Calculated properties

When the band of the O-H stretch of hydrogen-bonded OH bonded to Si (the lower in wavenumber of 2 such; one mode per cell) at the reacting site after the step O-H* + SiMe3(NC4H8) → O-SiMe2(NC4H8)* + CH4 on α-cristobalite SiO2(101) surface with 4.9 single silanol groups per nm² (supercell cross-section 1.6 nm²) is calculated with r2SCAN+rVV10 (remark: such values missed their lab check in r2SCAN+rVV10; the product may have lower forms), the harmonic wavenumber is 2354 cm-1 and the harmonic wavenumber with D in place of H is 1740 cm-1.